[r2SCAN+D3(BJ)] Sb3Se4 in R-3m, sheet, 2 layers: energy of cleavage = 0.34 J/m^2
[LDA (VWN)] BN (boron nitride) in P-6m2, gold dopant on a boron site (site 1 of 2), 12.5% Au (remark: doubtful): net spin magnetic moment per cell = 0.389 μ_B, largest local magnetic moment (spin contribution) = 0.063 μ_B
[HISS+SOC] (110)-oriented AuSnInSe3 surface in Cmcm, 11.5 Å film (remark: doubtful: it includes the strain energy of another functional's geometry): E_surf = 0.29 J/m^2
[DFT-r2SCAN] Mn2Ag2AlS6 in C2/m: density of states N(E) averaged over approximately E_F ± 0.4 eV = 0.367 states/eV per atom, spin polarisation in the vicinity of the Fermi level = 39.44 %, largest local magnetic moment (spin contribution) = 3.367 μ_B
[DFT-HSE06] NiSn2 in Fm-3m, neutral tin vacancy, 24-atom cell, Ni-rich (remark: doubtful: it includes the strain energy of another functional's geometry): defect formation enthalpy ΔH_f = 0.88 eV
[DFT-r2SCAN] RbAu3Si in R3: a-axis lattice constant = 6.808 Å, c-axis lattice parameter = 8.756 Å
[DFT-HSE06] Sr2P2O7 (distrontium diphosphate) in C2/m, (110) slab, 5.7 Å film: computed energy band gap = 5.24 eV
[B1WC] CsRb3Cd2Sn2 in Pm, neutral Rb vacancy (site 1 of 3), 32-atom cell (remark: doubtful): net spin magnetic moment per cell = 1 μ_B
[MS-PBEl] (101)-oriented Ti3Pd4 surface in I4/mmm, 9.6 Å film: density of states N(E) averaged over approximately E_F ± 0.2 eV = 0.728 states/eV per atom
[DFT-PBEsol] (110)-oriented CaYAuGe surface in F-43m, 7.5 Å film: workfunction = 3.52 eV
[DFT-PBEsol] Mg2V2O7 (magnesium pyrovanadate) in C2/c, neutral vanadium vacancy, 44-atom cell, from the pure elements (remark: doubtful: the cell isn't fully relaxed): defect formation enthalpy ΔH_f = 11.52 eV
[MACE-MPA-0 (machine-learned potential)] (11-20)-oriented La3P2S surface in P-3m1, 10.5 Å film: E_surf = 1.15 J/m^2
[r2SCAN+rVV10+SOC] Pb2CdSeTe2 in P-3m1, neutral tellurium vacancy, 24-atom cell, from the pure elements (remark: doubtful: it includes the strain energy of another functional's geometry): defect formation enthalpy ΔH_f = 2.12 eV
[DFT-HSE06] SnSO5 in C2/c: m_e* = 0.58 m₀
[SCAN+rVV10] Mn10B4GaGe in I422: net magnetization = 1.30 Bohr magnetons per atom
[DFT-r2SCAN] KNaCdSnS4 in I-4: directionally averaged hole effective mass (harmonic mean) = 0.951 m₀
[PBE0] Sr2As in I4/mmm, neutral arsenic self-interstitial, 30-atom cell: computed energy gap between occupied and unoccupied states = 0.000 eV
[DFT-r2SCAN] AlSnS2 in R-3m: density of states N(E) averaged over approximately E_F ± 0.4 eV = 0.172 states/eV per atom
[r2SCAN+rVV10] (100)-oriented CaPtGe surface in Imm2, 4.3 Å film (remark: doubtful: it includes the strain energy of another functional's geometry): E_surf = 1.17 J/m^2
[DFT-PBEsol] (110)-oriented TaNiAl2 surface in P4/mmm, 8.0 Å film: E_surf = 2.08 J/m^2
[SOGGA] (100)-oriented BaAuAl2Ge surface in I4mm, 11.1 Å film: density of states N(E) averaged over approximately E_F ± 0.2 eV = 0.418 states/eV per atom
[DFT-r2SCAN] Ti12Zn11CoN4 in R-3m: density of states N(E) averaged over approximately E_F ± 0.4 eV = 0.691 states/eV per atom
[DFT-PBEsol] TaMo2RuGe8 in Pm, neutral Ge vacancy (site 4 of 8), 24-atom cell, from the pure elements: defect formation enthalpy ΔH_f = 3.05 eV
[DFT-HSE06] CuAl2-type AgIn2, niobium dopant on an indium site, 1 in 16: density of states N(E) averaged over approximately E_F ± 0.4 eV = 0.402 states/eV per atom
[DFT-HSE06] Hf2NbGa, (110)-oriented film, about 7 Å thick, with Al for the outermost Ga: density of states N(E) averaged over approximately E_F ± 0.2 eV = 0.810 states/eV per atom
[DFT-r2SCAN] GdPt2Si2 in P4/nmm, (100) surface, 6.3 Å film: density of states N(E) averaged over approximately E_F ± 0.2 eV = 0.603 states/eV per atom, spin polarisation in the vicinity of the Fermi level = -1.82 %, largest local magnetic moment (spin contribution) = 6.869 μ_B
[DFT (LDA)] RuCuO4, (010)-oriented film, about 9 Å thick ({100} on the underlying tetragonal axes), with S for the outermost O: density of states N(E) averaged over approximately E_F ± 0.2 eV = 0.535 states/eV per atom
[DFT-PBEsol] Zr2MnRh in P4/mmm: a-axis lattice constant = 3.192 Å, c-axis lattice parameter = 6.397 Å, density = 8.670 g/cm3, average nearest-neighbor distance = 2.746 Å, minimum atomic pair distance r_min = 2.726 Å
[DFT-PBEsol] AuAg2Sn in P4/mmm, In substituting for Ag, 1 in 16: density of states N(E) averaged over approximately E_F ± 0.4 eV = 0.315 states/eV per atom
[HSE12] Ru2PtNiAl4 in P4/mmm, (110) surface, 8.5 Å film: density of states N(E) averaged over approximately E_F ± 0.2 eV = 0.242 states/eV per atom
[DFT-PBEsol] Fe (elemental iron) in Fm-3m, (111) slab, 5.9 Å film (remark: doubtful): net magnetization = 1.01 Bohr magnetons per atom
[HISS] Rb2ZrBr6, (111)-oriented film, about 12 Å thick (on the ordered crystal's own axes), with Tl for the outermost Rb: electron affinity (EA) = 3.66 eV